First-principles data

formula, symmetry, system, theory, remark, result
Ir, Fm-3m, "cleavage through a sheet of Ru on Ir sites in the (111) plane, 3.91 Ru per nm² or 1 per 4 primitive cells of the plane, neutral cell, cut between atomic planes 2.22 Å apart, with Ru in the crystal before cleaving", DFT-r2SCAN, may be of another magnetic state, partial charge on ruthenium from Bader analysis 0.36 e; d_min(Ru-Ir) 2.707 Å; out-of-plane expansion at the sheet 0.02 Å
"(2×2)-O/Ru(0001) (0.25 ML, hcp hollow)", -, "surface Ru atom (bonded to O and 9 Ru, and to N of the adsorbate; 1.0 Å below the adsorbate-free surface's top heavy atom) beside intact adsorbed SiH2(NEt2)2, 0.57 nm⁻² coverage", r²SCAN on r²SCAN+rVV10 geometries, "partly dissociated, with a bond stretched by over 18%; at best metastable, as a reacted form is lower; a bond of the surface opens", initial-state Bader charge of Ru (no core hole) 0.33 e; q_Bader(Ru) with the core hole (hole charge included) 0.02 e
"bare TiN(111), ending in Ti", -, "Ru atom (bonded to 3 Ti of the surface) of reacted RuO4 (split into Ru (on Ti) and 4 × O (on Ti)), 1.08 nm⁻² coverage", r²SCAN on r²SCAN+rVV10 geometries, other products may be lower, initial-state Bader charge of Ru (no core hole) -1.08 e; q_Bader(Ru) with the core hole (hole charge included) -1.09 e; increase in the adsorbate's Bader electron population with the core hole (an overestimate of the charge transfer) 1.02
Ru atom dissolved interstitially in amorphous TiSi2O6, -, "q = 0, average of the lowest-energy sites of the cells", DFT-r2SCAN, a learned potential made the glass, atoms-in-molecules (AIM) charge on Ru 0.58 e; total spin moment of the cell 1 Bohr magnetons
low-cristobalite SiO2 (101) facet terminated by single silanols at 4.9/nm², -, "Ru atom (in HORu; bonded to O, and to O of the surface) of the adsorbed product of the step O-Ru(C5H5)* + H2O + H2O → O-Ru(OH)* + CpH + H2O (earlier: RuCp2 binds at O-H and loses Cp as CpH), 0.61 nm⁻² coverage", r²SCAN on r²SCAN+rVV10 geometries, the product may have lower forms, initial-state Bader charge of Ru (no core hole) 1.17 e; local spin moment ms(Ru) in the ground state 3.29 Bohr magnetons
an extra Ru atom in amorphous TeO2, -, "charge +2, mean over cells' lowest sites", DFT-r2SCAN, a learned potential made the glass, atoms-in-molecules (AIM) charge on Ru 1.54 e; total spin moment of the cell 2 Bohr magnetons
rhodium monosilicide, Pnma, "one added atom of ruthenium, having replaced one Rh by kick-out, that Rh pushed off its site", DFT-r2SCAN, -, partial charge on ruthenium from Bader analysis -0.64 e; magnetic moment on the Ru atom 0 Bohr magnetons; relaxation volume 19.8 Å^3; d_min(Ru-Si) 2.38 Å; d_min(Ru-Rh) 2.61 Å